DFT-r2SCAN gives α-TiPt (remark: has imaginary modes) a most imaginary phonon frequency of -45 cm-1 and a highest phonon frequency of 292 cm-1.
r²SCAN+rVV10 predicts that Ag₂Au₃S₃ [C2] (remark: has imaginary modes) has a most imaginary phonon frequency of -27 cm-1 and a highest phonon frequency of 399 cm-1.
DFT-r2SCAN predicts that K4CdV5O15Cl [P4] (remark: has imaginary modes) has a most imaginary phonon frequency of -24 cm-1, a highest phonon frequency of 1059 cm-1 and a highest longitudinal phonon frequency at gamma of 1050 cm-1.
DFT-r2SCAN gives Ruddlesden-Popper strontium orthostannate [I4/mmm] (remark: has imaginary modes) a most imaginary phonon frequency of -95 cm-1, a highest phonon frequency of 802 cm-1 and a highest longitudinal phonon frequency at gamma of 774 cm-1.
r²SCAN+U gives Ba2NiF6 [I4/mmm] (remark: has imaginary modes) a most imaginary phonon frequency of -64 cm-1, a highest phonon frequency of 520 cm-1 and a highest longitudinal phonon frequency at gamma of 518 cm-1.
DFT-r2SCAN predicts that SrY2TiN4 [Cmcm] (remark: has imaginary modes) has a most imaginary phonon frequency of -11 cm-1, a highest phonon frequency of 845 cm-1 and a highest longitudinal phonon frequency at gamma of 845 cm-1.
DFT-r2SCAN predicts that Sr₃Nb₂O₇ [I4/mmm] (remark: has imaginary modes) has a most imaginary phonon frequency of -58 cm-1.
DFT-r2SCAN gives BiRhF6 [R-3] (remark: has imaginary modes) a most imaginary phonon frequency of -24 cm-1, a highest phonon frequency of 592 cm-1 and a highest longitudinal phonon frequency at gamma of 581 cm-1.
r²SCAN+U+rVV10 predicts that ferrous chloride (FeCl₂) [C2/m] (remark: has imaginary modes) has a most imaginary phonon frequency of -179 cm-1, a highest phonon frequency of 299 cm-1 and a highest longitudinal phonon frequency at gamma of 295 cm-1.
DFT-r2SCAN gives magnesium niobate (MgNb₂O₆) [P4₂/mnm] (remark: has imaginary modes) a most imaginary phonon frequency of -112 cm-1 and a highest phonon frequency of 864 cm-1.
DFT-r2SCAN gives Nb3In [Pm-3n] (remark: has imaginary modes) a most imaginary phonon frequency of -57 cm-1 and a highest phonon frequency of 200 cm-1.
DFT-r2SCAN gives anglesite (lead sulfate) (remark: has imaginary modes) a most imaginary phonon frequency of -21 cm-1, a highest phonon frequency of 1223 cm-1 and a highest longitudinal phonon frequency at gamma of 1223 cm-1.
r²SCAN+U gives MnTaNbO₆ [P4₂nm] (remark: has imaginary modes) a most imaginary phonon frequency of -43 cm-1 and a highest phonon frequency of 867 cm-1.
DFT-r2SCAN gives Ag₄RhF₇ [F-43m] (remark: has imaginary modes) a most imaginary phonon frequency of -54 cm-1, a highest phonon frequency of 550 cm-1 and a highest longitudinal phonon frequency at gamma of 546 cm-1.
DFT-r2SCAN gives Sm2Bi2Ti3O12 [I4/mmm] (remark: has imaginary modes) a most imaginary phonon frequency of -263 cm-1 and a highest phonon frequency of 931 cm-1.
DFT-r2SCAN predicts that cubic perovskite strontium hafnate (remark: has imaginary modes) has a most imaginary phonon frequency of -170 cm-1, a highest phonon frequency of 876 cm-1 and a highest longitudinal phonon frequency at gamma of 758 cm-1.